Simulation summary

| Formula | Symmetry | Case | Theory | Remark | Result |
|---|---|---|---|---|---|
| C5H8F4N2O | C2/c | at 0.5 GPa | HSE06+D3(BJ) | - | calculated band gap 6.40 eV |
| NbMo2C2 | R-3m | - | PBEsol | without LO-TO splitting | highest zone-center phonon frequency 660 cm⁻¹ |
| Sc5PdGe4 | P4/mmm | - | PBEsol | - | density 5.728 g/cm³; mean distance to the nearest neighbour 2.872 Å; lattice constant a 3.102 Å; lattice constant c 18.73 Å; mean distance from the Ge site to its first shell of neighbours 3.014 Å |
| C6H13ClN2 | Cmc2_1 | P = 1 GPa | r2SCAN+D3(BJ) | - | change in volume -6.267 % |
| CdRb2GeSe4 | I-4 | - | PBEsol | - | mean electron effective mass 0.27 electron masses |
| MoAu8 | I4/mmm | - | PBEsol | without LO-TO splitting | highest zone-center phonon frequency 164 cm⁻¹ |
| CsTlTcFCl5 | Imm2 | - | r2SCAN | - | density of states within about 0.4 eV of the Fermi level 0.884 states/eV per atom |
| Pt2SnHfSe8 | P2/m | - | LDA | doubtful: the gap is so narrow that the bands may be inverted | hole mass (harmonic mean over directions) 0.425 m_e |
| Sn3Pb2O8 | C2/m | - | RS-DDH | - | calculated smallest direct gap 3.944 eV |
| VSn2S6 | R-3 | on the lattice of NbSn2S6 | r2SCAN+rVV10 | - | mean distance to the nearest neighbour 2.441 Å; mean distance from the V site to its 6 nearest neighbours 2.399 Å |
| Ge3Nb3N4O6 | Amm2 | - | r2SCAN | - | density of states within about 0.4 eV of the Fermi level 0.198 states/eV per atom |
| Zr6O3N | R-3 | - | PBEsol | - | volume 14.1 Å³ per atom |
| In5BP6 | C2/m | P = 10 GPa | PET-OMAD-S (machine-learned potential) | - | volume 17.1 Å³ per atom |
| Mo2Ta5 | R-3m | - | HSE06 | doubtful: it includes the strain energy of another functional's geometry | formation energy -0.14 eV per atom |
| Cu4CdSnS6 | P2/m | - | MS-PBEl | - | density of states within about 0.4 eV of the Fermi level 0.413 states/eV per atom |
| InLaNa2Se4 | P2/m | - | HSE06 | - | volume 26.4 Å³ per atom |